{"compound": "Cu2ReCl6", "space_group": "#34", "method": "r²SCAN+rVV10", "lead of parallel spins over the best other order [meV per magnetic atom]": -24}
{"compound": "Ca23HgSb8(BO3)8", "space_group": "#143", "method": "DFT-r2SCAN", "holes' distance to the next band at their edge [eV]": 0.00, "holes' least distance to the next band, among the states near their edge [eV]": 0.00, "distance from the holes' edge to the other spin's [eV]": 0.00}
{"compound": "Cs4BeGa3Ti3O12(AsO4)", "space_group": "#1", "method": "DFT-HSE06", "calculated least direct gap [eV]": 4.86, "calculated band gap with spin-orbit coupling [eV]": 4.87, "density [g/cm³]": 3.96, "energy above competing phases [meV/atom]": 31}
{"compound": "Sr5Pt2CuAgSb4Cl2", "space_group": "#10", "method": "r²SCAN+rVV10", "formation energy [eV/atom]": -1.3}